Calculated properties

TiFePb₂O₆ (Fm3̄m) by SevenNet-0 (machine-learned potential) -> lowest optical phonon frequency at Γ (imaginary shown as negative) -132.3 cm⁻¹
C7H8N4Te (P21), -3% biaxial strain in the (010) plane by HSE06+D3 -> volume 11.0 Å³/atom
ZrNbMo₂Cr₄C₄ (I4mm) by HSE06 -> theoretical E_gap 0.00 eV
dimorphite (As4S3) (Pnma), +1% biaxial strain in the (001) plane, other dimensions held by LDA -> theoretical E_gap 2.06 eV
K₃TeF (Pm3̄m) by PBEsol -> K0 23 GPa
Tl₂TeS₄ (C2/m) by MN12-SX -> theoretical E_gap 1.17 eV
Cu₄Ag₃Sn₃ (P3m1), -3% biaxial strain parallel to (0001) by SevenNet-l3i5 (machine-learned potential) -> total energy per atom referenced to zero strain 10.64 meV per atom, half-trace of the in-plane stress tensor (compression negative) -2.944 GPa
Np2Rh2Al (P4/mbm) by PBEsol (remark: without LO-TO splitting) -> highest optical phonon frequency at Γ 278 cm⁻¹